DFT results

* hexagonal LiNbO2 (P6_3/mmc), Re-on-Nb substitution (ReNb), 1 out of 8: r2SCAN+rVV10 cell spin magnetic moment 2 μB, maximum spin magnetic moment on a single atom 0.642 μB
* hexagonal TaCrGaC (P-6m2), neutral antisite Ga on the Cr sublattice (GaCr), 32-atom simulation cell: DFT-PBEsol (remark: doubtful) cell spin magnetic moment 1.266 μB
* tetragonal NaTaN2 (I-42d), Si-on-N substitution (SiN), 1 out of 16: r2SCAN+D3(BJ) cell spin magnetic moment 1 μB, maximum spin magnetic moment on a single atom 0.314 μB
* sinoite (Si2N2O), Mo-on-Si substitution (MoSi), 1 out of 24: vdW-DF2 cell spin magnetic moment 2.004 μB, maximum spin magnetic moment on a single atom 1.518 μB